InRhF6 (R-3) was studied in r2SCAN+U, where its theoretical density equals 5.27 g/cc and its E_compound − E_competing phases equals 19 meV/atom.